First-principles data

r²SCAN with HSE06 band edges gives a phosphorus substitutional on chromium in magnesium chromate (MgCrO4) in Cmcm, No. 63 (remark: further charges may be stable) a transition level above valence band (0/-1) of 1.99 eV and a transition level below conduction band (0/-1) of 1.80 eV.